Formula, System, Method, Remark, Result
O_i point defect near the interface of a-Al2O3 on a-InGaZn4O7, "in amorphous Al2O3, 1.4 Å from interface 2, coordinated by 2 Al and 1 In in charge state +1 and by 2 Al and 1 In in charge state -2", HSE06, one site in one model; the glass itself may hold the carrier; the defect moves or rebonds away from this site; this method missed its lab check; includes rebonding, vertical level above valence band of amorphous InGaZn4O7 (charge +1 to 0) 2.71 eV; relaxation energy after the vertical transition (charge +1 to 0) 1.86 eV; mass-weighted displacement ΔQ between the charge states (+1/0) 5.1 amu^½ Å
an O vacancy near the interface of amorphous HfO2 on amorphous InGaZn4O7, "2.0 Å into the amorphous InGaZn4O7 from interface 2, at a site bonded to 1 Ga + 1 In + 2 Zn", HSE06, one site in one model; one charge is only metastable; the defect moves or rebonds away from this site; includes a wider rearrangement of the stack; not converged with the cell's size; a lower structure may be missing; this method missed its lab check; includes rebonding, vertical level above valence band of amorphous InGaZn4O7 (charge +1 to +2) 1.44 eV; relaxation energy after the vertical transition (charge +1 to +2) 2.25 eV; mass-weighted displacement ΔQ between the charge states (+2/+1) 30.2 amu^½ Å